Within HSE, interstitial hydrogen near the interface of an Al$_2$O$_3$ layer on In-terminated InP(001) (6.1 Å into the InP from interface 2, the lower cation-terminated (001) face of InP against Al2O3, bonded to 1 P at charge +1, bonded to 1 In at charge -1) (remark: one site in one model; one charge is only metastable; this method missed its lab check) is found to have a +1/0 CTL relative to the InP VBM of 1.52 eV, an E$_C$ − E$_t$ (+1/0, InP) of -0.20 eV, a (+1/0) charge transition level above the VBM of amorphous Al$_2$O$_3$ of 2.77 eV and an E$_C$ − E$_t$ (+1/0, a-Al$_2$O$_3$) of 2.67 eV.

interstitial O atom in the vicinity of the a-Al$_2$O$_3$/a-InGaZnO$_4$ interface (4.4 Å into the amorphous InGaZnO4 from interface 1, bonded to 2 O at charge +2, bonded to 2 Ga + 1 Zn at charge -2) was studied in HSE (remark: one site in one model; includes a wider rearrangement of the stack; the defect moves or rebonds away from this site; not converged with the cell's size; this method missed its lab check), where its effective U for charge state -1 equals -0.41 eV.

Within HISS, a $\mathrm{Ag_{In}}$ center in c-In$_2$O$_3$ (on the In site with 6 O neighbours at a mean 2.19 Å, net spin 1 μB at charge +1 and 0 μB at charge 0, in a metastable form at charge +1) (remark: the host also self-traps holes; from an extrapolated curve; such barriers missed their lab check, and real ones can be far lower) is found to have a height of the crossing point above the initial-state minimum in the configuration coordinate diagram, hole capture at q = 0 of 0.01 eV.

the gas-phase abstraction Ti(CH3CH(CH3)O)4 + H → Ti(CH3CH(CH3)O)3(CH3C(CH3)O) + H2 was studied in ωB97M-V//ωB97X-D3(BJ) (remark: this method missed its lab check on activation energies), where its activation enthalpy ΔH‡ at 298 K for the doublet pathway from isolated reactants equals 9.0 kJ/mol.

Within r2SCAN on HSE06 geometries, $\mathrm{Ca_{Al}}$-$\mathrm{B_{Al}}$ in Al1 N1 (charge +1, spin 1, about C1 symmetry, nucleus: N with 3 Al at 1.88 to 1.95 Å and 1 Ca at 2.92 Å, with the most spin) (remark: in a test radical the isotropic part was over 25% off the all-electron value) is found to have an isotropic ¹⁴N hfcc of 24.3 MHz and an axial part b of the ¹⁴N hyperfine interaction (A∥ = a$_{iso}$ + 2b) of 17.8 MHz.

Within LAK on r2SCAN geometries, As-site-doped BAs (F-43m) with 5.7×10²⁰ Si atoms per cm³ (1.56% of that sublattice) (periodic array of neutral dopants, at the undoped r2SCAN lattice, no spin-orbit coupling) (remark: not checked against measurements) is found to have an energy shift of the top of the valence band on doping, with the cores of the host atoms lined up of 0.076 eV, a spectral weight retained by the valence band edge of 97 %, a projection of the VBM state onto Si of 1.7 %, a dopant-induced CB edge shift (host-core reference) of 0.035 eV, a Bloch spectral weight of the CB edge of 99 % and a Si contribution to the conduction band minimum of 0.4 %.

Nb on In's site in In3AlAs4 (P-43m) (an ordered alloy) was studied in r2SCAN+rVV10 with HSE06 band edges (remark: a further charge may be stable; a charge may not be stable), where its highest stable charge q equals 2 e.

Within RPBE//r2SCAN+rVV10, the reaction O-H* + InMe3 → O-InMe2* + CH4 (first ligand exchange) on hydroxylated α-Al$_2$O$_3$(0001), with 5.1 terminal OH and 5.1 bridging OH per nm² (1.37 nm² cell) (remark: r2SCAN+rVV10 missed its lab check on barriers) is found to have an E$_a$ (from the adsorbed state) of 0.65 eV, a ΔE$_{TS}$ (vs. separated reactants) of 0.86 eV and a transition-state energy relative to the adsorbed products of 2.03 eV.

An O atom (neighbours Zn at 1.85 Å (which has 3 O), In at 2.06 Å (5 O), In at 2.15 Å (5 O); 3.59 Å from the defect) at an O vacancy holding one H (charge 0; as H on metal; the missing O was bonded to 2 In and 1 Zn; nearest metals In at 1.6 Å, Zn at 2.4 Å, In at 2.4 Å, Ga at 3.0 Å and In at 3.7 Å) in low-density amorphous InGaZnO$_4$ (4.75 g/cm³) was studied in r²SCAN (remark: not checked against measurements; a learned potential made the glass; it may ionize in a larger cell; this form is never the stable one in HSE06), where its one-third of the trace of the ¹⁷O hyperfine tensor equals -60.3 MHz, its ¹⁷O hyperfine coupling A$_{xx}$ (smallest-magnitude principal value) equals -48.2 MHz, its ¹⁷O hyperfine tensor eigenvalue of second-largest magnitude equals -48.6 MHz and its oxygen-17 principal hyperfine parameter A of largest magnitude equals -84.2 MHz.

A Xe atom (no bond to the surface) of reacted XeF2 (split into Xe (with no bond to the surface) and 2 × F (on Hf)) on amorphous HfO$_2$ with 6.7 F atoms/nm² (coverage 0.84 per nm²) was studied in PBEsol ΔSCF on r2SCAN+rVV10 geometries (remark: its lab check passed, but had no case like this; one small patch, and a learned potential made the glass; the surface is metastable, as it has a lower form; other products may be lower), where its Xe 3d5/2 core ionization energy (relative to the vacuum level of the surface with no adsorbate, calibrated using one experimental peak) equals 675.13 eV.

the gas-phase oxidative addition Ir(C$_2$H$_4$)(acac) + CH$_3$CH$_2$I → Ir(C$_2$H$_4$)(C$_2$H$_5$)(acac)I (acac: acetylacetonate) was studied in transition-state theory with Eckart tunneling on ωB97M-V//ωB97X-D3(BJ) (remark: this method missed its lab check on rates; overstated, as the saddle lies below the reactants; may be far slower at low pressure; backside and radical paths weren't searched), where its decadic logarithm of the reaction rate constant in cm³ per molecule per second at 100 °C in the high-pressure limit equals -10.7, its decadic logarithm of the reaction rate constant in cm³ per molecule per second at 200 °C in the high-pressure limit equals -11.7, its decadic logarithm of the reaction rate constant in cm³ per molecule per second at 300 °C in the high-pressure limit equals -12.4 and its decadic logarithm of the reaction rate constant in cm³ per molecule per second at 400 °C in the high-pressure limit equals -12.8.

Within r2SCAN ΔSCF, an O atom (bonded to 1 Hf at 2.05 Å and 2 W at 2.07 to 2.14 Å; 0.1 Å from the defect's centre; 1.4 Å outside the electrode's outer plane that the polarization points away from) at an O vacancy (1.4 Å outside the electrode's outer plane that the polarization points away from) in a stack of orthorhombic Hf$_{0.5}$Zr$_{0.5}$O$_2$ capacitor with W(001) electrodes and 6.0 excess oxygen atoms per nm² (remark: atoms' shifts narrowly missed their lab check; one small model of the interface; the stack has a lower, rebuilt form; atoms move off their sites; the defect has rebonded away from its first site; the shift's zero is unsure by a few tenths of an eV) is found to have a chemical shift of the O 1s line relative to its mean in defect-free orthorhombic Hf$_{0.5}$Zr$_{0.5}$O$_2$ 3 to 5.5 Å from the metal of -0.17 eV.

Be replacing B at the coherent twin interface with (111) twin plane in B1 P1 (F$\bar{4}$3m) (a rotation twin, charge -1) was studied in HSE06 on r2SCAN geometries (VASP) (remark: not checked against measurements; uncertain by about 0.005 eV from the potential step across the fault), where its dopant segregation energy at the site closest to the fault plane, taken from the side of the polar fault with the lower dopant energy, negative values meaning segregation is favored equals -0.027 eV and its minimum segregation energy over sites near the planar fault, for the side of the polar fault on which the defect has the lower energy, negative if bound to the fault equals -0.049 eV.

As_Si at the C core of the vacancy-type Frank partial in C1 Si1 (P6$_3$mc) (4H polytype, Burgers vector 1/4[0001], line along ⟨11-20⟩, fault plane (0001), lowest core structure found, one defect per 12.3 Å of line) was studied in dielectric-dependent r2SCAN hybrid on r2SCAN geometries (remark: the same calculation in r2SCAN missed its lab check in Si), where its binding energy to the dislocation in charge state +1 (positive = attractive) equals 0.31 eV.

Within B3LYP-D4/C-PCM, Si(OH)$_3$-Si(GeH$_3$)$_3$ dissolved in water (before any attack on the bond shown by the dash) is found to have a Si-Si bond distance (bond to the leaving group) of 2.329 Å.

Hf-O bond breaking by F⁻(aq) in HfO$_2$ modeled as a Hf(OH)$_3$-OHf(OH)$_3$ cluster (2 further explicit waters, etchant at 1 mol/L, a path on which the metal first binds the new group) was studied in B3LYP-D4/C-PCM (remark: this method missed its lab check; the metal has fewer neighbors than in many solids, so may react far more easily than its film; the metal may hold too few waters; ωB97M-V's barriers on metals are below measured ones; forms with a further bridge, which can be much lower, were left out), where its increase in Gibbs energy at 25 °C across the pair of points setting the barrier in ωB97M-V equals 46.0 kJ/mol.

Within harmonic transition-state theory on RPBE//rev-vdW-DF2, the reaction Rh(Me-amd)(CO)2* + O* → Rh(Me-amd)(CO)* + CO2* on Rh(111) (Me-amd: N,N'-dimethylacetamidinate) (remark: a ligand is bound by another atom than usual; the saddle is only one stage's, and another may be higher; DFT didn't follow the whole path) is found to have a log10 of the forward reaction rate per site in s⁻¹ at unit coverages and 200 °C of -1.6, a log10 of the forward reaction rate per site in s⁻¹ at unit coverages and 300 °C of 1.1 and a log10 of the forward reaction rate per site in s⁻¹ at unit coverages and 400 °C of 3.0.

the gas-phase reaction Cu(C5Me5) → Cu + C5Me5 was studied in ωB97M-V//PBE0-D3(BJ) (remark: not checked against measurements; unsure, as CCSD(T) disagrees), where its reaction Gibbs free energy at 700 K and 1 bar equals 94 kJ/mol.

The reaction SnH3* + F* + H2(g) → SnH4* + HF(g) at a top Sn atom (originally bonded to 5 O and 1 F) on fluorinated (110) face of rutile-phase SnO$_2$ carrying 9.3 fluorine atoms per square nanometer (1.29 nm² cell) was studied in RPBE//r2SCAN+rVV10 (remark: not checked against measurements; a state may be metastable; sensitive to the slab's thickness; the last uptake includes an O atom's return to its site), where its energy of reaction for ligand uptake equals 0.50 eV.

Within r2SCAN+rVV10, a single layer of In$_2$Te$_3$ adopting an α-In$_2$Se$_3$-type lattice (in a form that is polar, but stacked as AbBaC, on its own relaxed lattice) (remark: not checked against measurements) is found to have an energy relative to the polar form of 10.86 meV per 5-atom cell.

Within RPBE//rev-vdW-DF2, the reaction Co(CH2CHCH2)(CO)3(g) + 2 SiH2I2(g) → CoSi2(s) + 3/2 C2H2(g) + 3 CO(g) + 3 H2(g) + 2 I2(g) (remark: this method missed its lab check, putting depositions too far uphill) is found to have an electronic contribution to the reaction energy of 6.68 eV, a Gibbs free energy change at 200 °C for gaseous reactants and products each at 1 bar of 2.17 eV, a Gibbs free energy change at 300 °C for gaseous reactants and products each at 1 bar of 1.36 eV and a Gibbs free energy change at 400 °C for gaseous reactants and products each at 1 bar of 0.54 eV.

Within HSE06 ΔSCF on r2SCAN+rVV10 geometries, a C atom (in C4H12NSi; bonded to 3 H and C; one of 2 alike) of the adsorbed product of the step O-H* + SiH2(NEt2)2 → O-SiH2(NEt2)* + HNEt2 on hydroxylated wurtzite ZnO(10-10), with 3.0 terminal OH, 3.0 bridging OH and 3.0 H2O per nm² (coverage 0.75 per nm²) (remark: not checked against measurements; the product may have lower forms) is found to have a C 1s XPS binding-energy shift relative to C bonded to 3 H and C in gaseous bis(diethylamino)silane (BDEAS) of -0.74 eV.

the homogeneous gas reaction NiCl$_2$ + GeH$_3$ → NiCl + GeH$_3$Cl (abstraction route) was studied in CCSD(T)//ωB97X-D3(BJ) (remark: the same calculation in ωB97M-V missed its lab check on activation energies; its basis overbinds saddles with such heavy atoms, so the barrier is probably too low), where its relative enthalpy of the transition state at 298 K, doublet path, step 1/2, versus separated reactants equals -166.7 kJ/mol.

Cl on Si's site in diamond cubic Si (Fd-3m) (charge +1) was studied in r2SCAN + T-matrix (remark: not checked against measurements; rough, as its electronic state depends on the k-points; rough, as an atom is too loosely held to be harmonic; its structure depends on the supercell's size), where its lowest-lying phonon scattering resonance frequency, phase-shift derived, sharp or broad equals 2.0 THz.

A $\mathrm{Tc_{Ge}}$ center in tetragonal GeO$_2$ (charge +1, spin 1, about C2h symmetry, nucleus: Ge with 6 O at 1.87 to 1.95 Å, 3.48 Å from the atom with the most spin, mean of 2 alike) was studied in HSE (remark: the ground state is unsure; the isotropic part lacks core polarization), where its ⁷³Ge hyperfine principal value A$_1$ (ordered by increasing magnitude) equals -2.23 MHz, its ⁷³Ge A-tensor principal component (second largest in magnitude) equals -2.26 MHz and its principal ⁷³Ge HFCC of greatest magnitude equals -2.85 MHz.

interstitial H near the interfaces of the Si(001)/SiO$_2$/ZrO$_2$ stack (2.1 Å into the amorphous SiO2 from interface 2, the first interface of SiO2 with ZrO2, bonded to 1 O at charge +1, bonded to 1 Zr at charge -1) was studied in HSE (remark: one site in one model), where its net magnetic moment (spin only) in charge state -1 equals 0.00 Bohr magnetons, its shortest bond length of the H atom, to Zr, charge state -1 equals 1.834 Å and its IAO atomic charge of H for the defect in charge state -1 equals -0.28 e.

Within r2SCAN+rVV10, the reaction Ga(NMe2)3* → Ga(NMe2)3(g) at the added Ga atom (originally bonded to 6 F) on GaF3(01-12) with one added GaF3 unit (2.01 nm² cell) (remark: not checked against measurements) is found to have an E$_{des}$(etch product) of 4.18 eV.

Within GGA-PBEsol, ZrO$_2$ + 12.5 at.% Ti (cation basis), orthorhombic Pbca, antipolar (clamped to the polar phase's (111) plane at -2% biaxial strain, in its own lowest orientation, one quasi-random Zr28Ti4O64 cell) (remark: not checked against measurements) is found to have a ΔE relative to the polar Pca2_1 film of -13.9 meV per formula unit.

Ti(N(CH3)2)4 adsorbed on Si-terminated C54-TiSi2(111) precovered with 7.7 CH3 per nm² (1.82 nm² cell) was studied in rev-vdW-DF2 (remark: this method missed its lab check on clean surfaces; the surface itself rearranges), where its adsorption energy ΔE$_{ads}$ (exothermic negative) equals -0.56 eV.

GaN:F (P6₃mc) with [F] = 6.1×10²⁰ cm⁻³ (1.39% of N sites) (periodic array of neutral dopants, at the undoped r2SCAN lattice, site symmetry m, no spin-orbit coupling) was studied in TASK on r2SCAN geometries (remark: not checked against measurements; another form is close in energy, and other methods may prefer it; other states lie between the host-like edges), where its calculated energy gap between the highest occupied and lowest unoccupied bands of the doped cell on the k-point mesh equals 1.688 eV.

Within r2SCAN+rVV10, Ruddlesden-Popper Sr$_4$Ti$_3$O$_{10}$ with Sr-site Ba substitution (x = 1/2 per formula unit) (stress-free, space group Amm2) (remark: not checked against measurements) is found to have an O character of the VBM of 0.99 and a normalized projection of the CBM onto Ti atoms of 0.95.

Ba1 F2 (Fm$\bar{3}$m) (fluorite-type structure, in shear on (001) along [110], other stresses relaxed) was studied in GGA-PBEsol (remark: the same calculation in r2SCAN missed its lab check; in r2SCAN an instability sets in before the peak), where its ideal shear strength τ$_{max}$ (first peak of true stress vs. strain) equals 4.93 GPa.